First-principles data

Li2Tl2GeTe4 (Ibam), (010) surface | DFT-r2SCAN | ionization potential (IP) 5.42 eV
RuInCa2O6(31-1) surface (C2/m, #12) | DFT-r2SCAN | ionization potential (IP) 5.74 eV
high quartz (SiO2), (11-20)-oriented surface | DFT-r2SCAN | ionization potential (IP) 8.12 eV; vs experimental value: SiO2 (amorphous): ionisation energy = 9.4 eV
CsSb2S4 (P-1), (10-1) surface | r²SCAN+rVV10 | ionization potential (IP) 4.26 eV